Computed values

## In2Au3Sb5 in R3m, #160
PET-OMat-S (machine-learned potential) results
heat of formation: 0.04 eV/atom